Computed values

| crystal | space group | case | method | result | measured |
|---|---|---|---|---|---|
| BiMg3Al5Te9 | P1, #1 | gap: HSE06, wavelength: 589, thickness: 500 | r2SCAN with spin-orbit coupling, by independent particles and with the shift to HSE06's gap, where absorption reaches 1 per μm | photon energy at α = 1 × 10⁴ cm⁻¹ including spin-orbit coupling (SOC) 2.11 eV | - |
| Ag7Po6 | Pmm2, #25 | - | DFT-r2SCAN | ΔE_f 0.00 eV/atom | - |
| Na2Ti2O5 | C2/m | - | DFT-HSE06 | volume 15.0 Å³/atom | - |
| Zn2Ge3O8 | Cc, #9 | - | DFT-r2SCAN | theoretical density 6.01 g/cm³; decomposition energy ΔE_d (compound minus competing phases) 53 meV per atom; crystal binding energy relative to isolated atoms 4.60 eV/atom | Zn2Ge3O8 (ordered spinel, P4332): density 5.72 g/cm³ (X-ray density) |
| Cs5Sc4O8 | Cmmm | - | r2SCAN+rVV10 | volume 25.9 Å³/atom | - |
| Na2AlO2 | R-3m, #166 | - | DFT-r2SCAN | magnetic moment 0.00 Bohr magnetons per atom | - |
| LiCuZnTe2 | R3m, #160 | (11-20) surface | DFT-r2SCAN | γ_surf 0.30 J/m^2 | - |
| BaThAlAs3 | Pnma | - | r2SCANh | calculated direct band gap 1.19 eV; theoretical density 5.92 g/cm³; decomposition energy ΔE_d (compound minus competing phases) 6 meV per atom | - |
| NbMo3B5 | Cmcm | - | revTPSS | theoretical density 8.15 g/cm³; electronic density of states at the Fermi level N(E_F) 0.31 per eV per atom | - |
| bismuth trisulfide | R-3m, #166 | - | r2SCAN+D4 | magnetic moment 0.00 Bohr magnetons per atom | - |
| Rb4Sc14Se14S7 | C2/m, #12 | - | DFT-r2SCAN | shear elastic modulus 29 GPa; Young's modulus of elasticity 72 GPa | - |
| (NO2)8(IF6)(PF6)7 | Cmmm, #65 | - | HSE06+D3 | ΔE_f -1.79 eV/atom | - |